Calculated properties

Q: What does DFT-PBEsol give for a foreign Co atom on the (0001) crystal face of Ru (elemental ruthenium) (P63/mmc) (unreconstructed, with the A step (close-packed, with a square microfacet), on the vicinal (01-19) surface with terraces 10.5 Å wide on average, between A and B steps in turn, one Co per 8.1 Å of step, with Co in place of a top-layer Ru atom in the terrace's middle)?
A: The magnetic moment of Co is 1.2 μB.

Task: estimate the RPBE on r2SCAN geometries result for cobalt diffusion via vacancies in Mo3Si (trimolybdenum silicide) (Pm-3n) (on Mo's site, paired with a vacancy of Mo).
Answer: magnetic moment of Co (at the transition state) 0 μB

Q: What does DFT (r2SCAN) give for the Co-Mn pair (Co on Cu's site and Mn on Cu's site) in Cu (Fm-3m) (108-site supercell, 3.57 Å apart, on lattice sites 3.57 Å apart, sharing 4 host neighbours, parallel moments) (remark: a lower filling of the d orbitals may be missing)?
A: The magnetic moment of Co is 1.87 μB and the magnetic moment of Mn is 3.93 μB.

Task: estimate the DFT (r2SCAN) result for a pair of substitutional cobalt (replacing aluminum) and interstitial nitrogen atoms in Al (aluminium) (Fm-3m) (108-site supercell, 1.96 Å apart, sharing no host neighbours, N beside 3 Al).
Answer: magnetic moment of Co 0.06 μB and magnetic moment of N 0.00 μB